Ta6CN2 (space group P-31m), interstitial Si; r²SCAN (remark: with one N atom pushed out of its site); relaxation volume of one Si interstitial 17.0 Å3
tetragonal Pd9GaSn2 (space group I4mm, No. 107), silicon interstitial defect; r²SCAN; relaxation volume of one Si interstitial 27.0 Å3; change in total magnetization of the cell upon insertion of one Si atom 0.00 μ_B
orthorhombic La4Pd3Sn (space group Pmm2, No. 25), silicon interstitial defect; r²SCAN (remark: with one Pd atom pushed out of its site); relaxation volume of one Si interstitial 21.1 Å3
PrMg5 (space group P6/mmm), interstitial Si; r²SCAN (remark: 4f moments left out); relaxation volume of one Si interstitial 6.0 Å3; change in total magnetization of the cell upon insertion of one Si atom 0.00 μ_B